DFT-r2SCAN predicts that Mn$_{2}$W$_{3}$N$_{5}$ (P$\bar{6}$m2, #187) has a volume of 10 Å³ per atom. DFT-r2SCAN predicts that Nb$_{6}$SiSb (Pm$\bar{3}$, #200) has a volume of 18 Å³ per atom. vdW-DF3-opt2 gives BaZrSe$_{3}$ (Pnma, #62) a volume of 27 Å³ per atom. r²SCAN+rVV10 predicts that Na$_{2}$Er$_{2}$Hg$_{3}$ (I4/mmm, #139) has a volume of 26 Å³ per atom. DFT-r2SCAN predicts that ZrCu2P2 (I4/mmm) has a volume of 14 Å³ per atom. DFT-r2SCAN predicts that Fe$_{2}$IrAl$_{2}$ (I4/mmm, #139) has a volume of 13 Å³ per atom. DFT-r2SCAN predicts that BiZn$_{23}$GaCr$_{7}$N$_{32}$ (Cm, #8) has a volume of 12 Å³ per atom. DFT-r2SCAN predicts that TcSnBi₁₄As₈S₁₂ (Pm, #6) has a volume of 27 Å³ per atom.